Calculated properties

DFT-HSE06 run on Rb₄Al₃GaSi₂Ge₂ [Imm2] finished: hole effective mass (harmonic mean over directions) = 0.141 m_0, ΔH_mix relative to Rb₂Ga₂SiGe (P6̄m2) and Rb₂Al₂SiGe (P6̄m2) = 1.892 meV/atom
DFT-PBEsol run on Lu2BiPO6 [R3m] (remark: doubtful) finished: hole effective mass (harmonic mean over directions) = 5.246 m_0
optB88-vdW run on Sn₂PtS₃Se₃ [Cm] finished: hole effective mass (harmonic mean over directions) = 0.631 m_0
BEEF-vdW run on Al₅As₃Sb₂ [Imm2] finished: hole effective mass (harmonic mean over directions) = 0.325 m_0
MS1 run on MgZn₃Se₄ [P3m1] finished: hole effective mass (harmonic mean over directions) = 0.359 m_0
DFT-HSE06 run on SrGeSb₂O₈ [C2/m] (remark: doubtful) finished: hole effective mass (harmonic mean over directions) = 2.222 m_0
DFT-PBEsol run on NaHg₂AlS₄ [I4̄2m] finished: hole effective mass (harmonic mean over directions) = 0.617 m_0, arithmetic mean of the Voigt and Reuss shear moduli = 14.66 GPa, Hill-averaged Young's modulus = 40.04 GPa, elastic stiffness c11 = 72.73 GPa, elastic stiffness c12 = 47.32 GPa
DFT (LDA) run on BaNb₂O₆ [C2/m] (remark: doubtful) finished: hole effective mass (harmonic mean over directions) = 1.177 m_0